DFT results

## interstitial C at the interfaces of SiO2 with both polar surfaces of 4H-SiC, 1.0 Å into the amorphous SiO2 from interface 1, the Si face, (0001), of 4H-SiC against SiO2, bonded to 1 H + 1 O + 1 Si at charge +2, bonded to 1 O + 3 Si at charge -2
TASK results
remark: one site in one model; a metastable level in HSE06; the defect moves or rebonds away from this site; the same calculation in HSE06 missed its lab check
defect level (+2/+1) above EV of 4H-SiC: 0.15 eV